Computed values

Q: What does DFT-r2SCAN give for the (0001) facet of Co4 Fe5 Ge1 (R-3m)?
A: The work function is 4.7 eV.

Q: What does DFT-r2SCAN give for the (331) surface of Hf2OsRh (Fm-3m)?
A: The work function is 4.0 eV.

Q: What does DFT-r2SCAN give for the (11-20) facet of N4 O2 Zr9 (P-3c1)?
A: The work function is 3.5 eV.

Task: estimate the DFT-r2SCAN result for the (111) facet of Mo1 N2 Ti1 (Pmmn).
Answer: work function 4.1 eV

Task: estimate the DFT-r2SCAN result for the (100) facet of C1 Pt1 Ti3 (Imma).
Answer: work function 2.9 eV

Task: estimate the DFT-r2SCAN result for the (11-2) surface of Co13Ir2 (P-1).
Answer: work function 5.1 eV

Task: estimate the DFT-r2SCAN result for the (111) facet of Au2 Ba1 In2 (Pnma).
Answer: work function 3.2 eV

Task: estimate the DFT-r2SCAN result for the (103) surface of ZrNiIr (Imma) (no spin).
Answer: work function 4.2 eV

Task: estimate the DFT-r2SCAN result for the (112) facet of Al1 C4 Sc3 (Immm).
Answer: work function 3.4 eV

Task: estimate the DFT-r2SCAN result for the (110) surface of Y5Si4 (P41212).
Answer: work function 2.9 eV

Task: estimate the r2SCAN+rVV10 result for the (301) surface of OsVTe3 (P21/m).
Answer: work function 4.5 eV

Task: estimate the DFT-r2SCAN result for the (112) facet of Ga1 Nb5 Sn2 (I4/mcm).
Answer: work function 3.9 eV

Task: estimate the DFT-r2SCAN result for the (20-21) surface of NaAg5 (P6/mmm).
Answer: work function 3.7 eV

Task: estimate the DFT-r2SCAN result for the (0001) facet of Ge1 Sr1 Zn1 (P63/mmc).
Answer: work function 1.7 eV

Q: What does RPBE give for the (001) facet of Co1 Ge4 Ni3 (P21/m) (spin-paired calculation)?
A: The work function is 4.3 eV.

Task: estimate the DFT-r2SCAN result for the (01-18) facet of La4 N3 S1 (R-3m).
Answer: work function 1.6 eV

Task: estimate the r2SCAN+rVV10 result for the (111) facet of Ga1 Sn1 Y2 (P21/m).
Answer: work function 3.9 eV

Task: estimate the DFT-r2SCAN result for the (015) facet of Cu4 Ga4 Hf3 (Immm).
Answer: work function 4.3 eV

Q: What does DFT-r2SCAN give for the (01-18) facet of Co5 Ga2 Mn1 (R-3m)?
A: The work function is 4.7 eV.

Task: estimate the DFT-r2SCAN result for the (110) facet of Pd1 Ti4 Zn1 (P4/mmm).
Answer: work function 4.3 eV

Task: estimate the DFT-r2SCAN result for the (111) facet of Li1 Pd2 Sn1 (Fm-3m).
Answer: work function 3.2 eV

Task: estimate the DFT-r2SCAN result for the (201) facet of Nb6 Pd1 Rh1 (Pm-3).
Answer: work function 4.0 eV

Task: estimate the DFT-r2SCAN result for the (111) facet of Ag1 Bi2 Y1 (P4/nmm).
Answer: work function 4.1 eV

Task: estimate the DFT-r2SCAN result for the (001) facet of Co1 Ge2 Tm1 (Cmcm) (spin-paired calculation).
Answer: work function 4.3 eV